ferroelectric orthorhombic HfO$_2$, C$_\text{O}$ defect, C1-symmetric defect at the 4-fold O site, q = +3 | PBEsol at r²SCAN's lattice | interatomic distance d_C–O from the defect C, averaged over 2 adjacent O atoms 1.394 Å